First-principles data

r2SCAN meta-GGA gives KErP$_2$S$_7$ (P2$_1$/c, no. 14) a stiffness coefficient c$_{44}$ of 17.6 GPa, a stiffness coefficient c$_{55}$ of 13.6 GPa, a stiffness coefficient c$_{66}$ of 7.1 GPa, a stiffness coefficient c$_{15}$ of -2.3 GPa, a stiffness coefficient c$_{25}$ of 3.1 GPa and a stiffness coefficient c$_{35}$ of 0.9 GPa.

r2SCAN meta-GGA predicts that YRhGe (Pnma, no. 62) has a stiffness coefficient c$_{44}$ of 79.0 GPa, a stiffness coefficient c$_{55}$ of 58.9 GPa and a stiffness coefficient c$_{66}$ of 67.9 GPa.